Simulation summary

Task: estimate the r²SCAN result for an O atom (bonded to 3 In; to 4 In without the defect; 3.77 Å from the defect) at an O vacancy (charge +2; the missing O was bonded to 2 In and 2 Zn; nearest metals Zn at 2.2 Å, In at 2.4 Å, In at 2.4 Å, Ga at 3.0 Å and Zn at 3.5 Å) in InGaZnO<sub>4</sub> (amorphous) (remark: such values missed their lab check; a learned potential made the glass; includes a lasting rearrangement of the glass; the sign means little, as η is near 1).
Answer: C_Q(¹⁷O) 3.35 MHz and quadrupole asymmetry parameter η 0.91

Task: estimate the r²SCAN result for an O atom (bonded to 4 In and 1 Zn; 3.47 Å from the defect) at an O vacancy holding one H (charge -1; as H on metal; the missing O was bonded to 3 In; nearest metals In at 1.9 Å, In at 2.0 Å, In at 2.4 Å, In at 2.7 Å and Zn at 4.0 Å) in amorphous In-Zn oxide (In:Zn = 5:1) (remark: such values missed their lab check; a learned potential made the glass; the structure isn't a minimum in HSE06; it may ionize in a larger cell; metals trap two of the electrons, and in HSE06 such forms are almost never as stable as charge +1; the sign means little, as η is near 1).
Answer: C_Q(¹⁷O) 1.42 MHz and quadrupole asymmetry parameter η 0.92

Q: What does LAK on r2SCAN geometries give for an O atom (bonded to 1 Ga and 3 Zn; 2.75 Å from the defect) at interstitial H (charge +1; as a hydroxyl; nearest metals Zn at 2.3 Å, Ga at 2.4 Å, Zn at 2.7 Å, In at 2.8 Å and Ga at 2.9 Å) in In-Ga-Zn oxide (amorphous, 3:1:2 metal atomic ratio) (remark: such values missed their lab check; a learned potential made the glass)?
A: The C_Q(¹⁷O) is -2.24 MHz.

Q: What does HSE06 on r2SCAN geometries give for an O atom (bonded to 1 Ga and 3 Zn; 3.86 Å from the defect) at an O vacancy (charge +2; the missing O was bonded to 2 In, 1 Ga and 1 Zn; nearest metals Zn at 2.0 Å, In at 2.2 Å, Ga at 2.3 Å, In at 2.6 Å and Zn at 3.1 Å) in In-Ga-Zn oxide (amorphous, 4:2:3 metal atomic ratio) (remark: such values missed their lab check; a learned potential made the glass)?
A: The C_Q(¹⁷O) is 2.39 MHz.

Q: What does LAK on r2SCAN geometries give for an O atom (bonded to 2 In and 2 Zn; 2.92 Å from the defect) at interstitial H (charge -1; as a hydroxyl; nearest metals Zn at 2.3 Å, Zn at 2.3 Å, Zn at 2.5 Å, In at 2.6 Å and Ga at 2.7 Å) in amorphous In-Ga-Zn oxide (In:Ga:Zn = 5:1:6) (remark: such values missed their lab check; a learned potential made the glass; it may ionize in a larger cell; metals trap two of the electrons, and in HSE06 such forms are almost never as stable as charge +1; includes a lasting rearrangement of the glass; the sign means little, as η is near 1)?
A: The C_Q(¹⁷O) is -3.96 MHz.

Task: estimate the r²SCAN result for an O atom (bonded to 3 In and 1 Zn; 3.59 Å from the defect) at interstitial H (charge +1; as a hydroxyl; nearest metals Zn at 2.4 Å, Zn at 2.4 Å, Zn at 2.5 Å, Zn at 2.7 Å and Zn at 2.8 Å) in In-Ga-Zn oxide (amorphous, 1:1:4 metal atomic ratio) (remark: such values missed their lab check; a learned potential made the glass; the sign means little, as η is near 1).
Answer: C_Q(¹⁷O) -1.29 MHz and quadrupole asymmetry parameter η 0.91

Q: What does LAK on r2SCAN geometries give for an O atom (bonded to 3 Ga; 3.69 Å from the defect) at an O vacancy holding one H (charge -1; as H on metal; the missing O was bonded to 2 In and 1 Ga; nearest metals In at 1.4 Å, In at 1.8 Å, Ga at 2.3 Å, Zn at 3.4 Å and Zn at 3.4 Å) in In-Ga-Zn oxide (amorphous, 1:3:2 metal atomic ratio) (remark: such values missed their lab check; a learned potential made the glass; metals trap two of the electrons, and in HSE06 such forms are almost never as stable as charge +1)?
A: The C_Q(¹⁷O) is 5.67 MHz.

Q: What does r²SCAN give for an O atom (bonded to 2 In and 1 Ga at 1.89 to 2.09 Å) in amorphous In-Ga-Zn oxide (In:Ga:Zn = 2:2:1) (defect-free, quenched sample 2) (remark: such values missed their lab check; a learned potential made the glass)?
A: The C_Q(¹⁷O) is 6.02 MHz and the quadrupole asymmetry parameter η is 0.32.